Calculations on a (001)-oriented As$_{4}$CdMgSn$_{2}$ surface [I$\bar{4}$, #82] with r²SCAN+rVV10 yield a surface energy per unit area of 0.82 J m-2.
With r²SCAN+U, we obtain for K3Ni2TaO6 [C2/m] a bulk modulus B$_{0}$ of 112 GPa.
Calculations on a (102)-oriented AuTiW$_{2}$ surface [P4$_{2}$/mmc, #131] with DFT-r2SCAN yield a surface energy per unit area of 2.50 J m-2.
Calculations on Ca2C3 [Pa-3] with r²SCAN+rVV10 yield a net magnetic moment μ of 0.00 Bohr magnetons per atom.
With DFT-r2SCAN, we obtain for LiMn6Ge6 [P6/mmm] (remark: the magnetic order is undecided) a maximum local magnetic moment of 2.53 μB, a magnetization of 0.90 T, a magnitude of the spin polarisation of the Fermi-level density of states of 31 % and an energy of the lowest non-ferromagnetic order relative to the ferromagnetic state of 1 meV per magnetic atom.
Calculations on Ac$_{2}$AlInO$_{6}$ [R$\bar{3}$, #148] with DFT-HSE06 yield a theoretical minimum direct band gap of 5.58 eV.
With DD-r²SCANH with spin-orbit coupling, we obtain for HfMg$_{2}$O$_{6}$Ti [R3, #146] a theoretical bandgap of 6.57 eV.
With DFT (LDA), we obtain for AgCo$_{4}$Sb$_{12}$ [Im$\bar{3}$, #204] a net magnetic moment μ of 0.00 Bohr magnetons per atom.
With DFT-r2SCAN, we obtain for a (0001)-oriented Co$_{3}$GeNb$_{2}$ surface [P6$_{3}$/mmc, #194] a surface energy per unit area of 2.32 J m-2.
Calculations on Pb2HfO4 [P42/mbc] with DFT-r2SCAN yield a volume of 18.1 Å3/atom.
With r²SCAN+rVV10, we obtain for FeGa$_{2}$Ge [P4$_{2}$nm, #102] a net magnetic moment μ of 0.00 Bohr magnetons per atom.
Calculations on FeMn$_{2}$PbRh$_{4}$ [Pmmn, #59] with DFT-r2SCAN yield a shear modulus of 82 GPa and an elastic modulus (E) of 215 GPa.
With DFT-HSE06, we obtain for potassium bismuthate (KBiO$_{3}$) [P6$_{3}$22, #182] a volume of 17.2 Å3/atom.
Calculations on F$_{4}$La$_{2}$LiO$_{8}$Ta$_{2}$Y [P2/c, #13] with DFT-r2SCAN yield a formation energy from the elements of -3.69 eV/atom.
Calculations on hydrogen in an interstitial position in AsSYZn [P3m1, #156] with r²SCAN, against HSE06's band edges yield a donor transition level below the conduction band minimum of 0.85 eV, an acceptor level above the VBM of 0.80 eV, a min(E$_{T}$ − E$_{V}$, E$_{C}$ − E$_{T}$) for the deepest defect level of 0.80 eV and a ΔE$_{form}$(H_i, q = +1) at the VBM of 0.91 eV.
With DFT-PBEsol, we obtain for disodium dimolybdate (Na$_{2}$Mo$_{2}$O$_{7}$) [C2/m, #12] a theoretical minimum direct band gap of 3.10 eV and a theoretical E$_{gap}$ with SO coupling of 2.97 eV.